According to r2SCAN+SOC, Rb2KVI6 (space group R-3) has an orbital moment of I for c-axis magnetisation of 0.007 μB and a m_orb(I) for M ∥ a of 0.007 μB. At the r2SCAN+SOC level, Fe3Al (space group P2/m) shows an orbital moment per Al atom for M ∥ [1 0 0.45] of -0.002 μB and an orbital moment per Al atom for M ∥ [1 0 −0.64] of -0.002 μB. According to r2SCAN+SOC, VAlB (space group Cmcm) has an orbital magnetic moment of vanadium with spins along the b axis of 0.002 μB and an orbital moment of V for c-axis magnetisation of 0.001 μB. At the r2SCAN+SOC level, Ag2Cr2RhS6 (space group C2/m) shows an orbital moment per Cr atom for M ∥ [−0.23 0 1] of -0.025 μB and an orbital moment per Rh atom for M ∥ [−0.23 0 1] of 0.009 μB.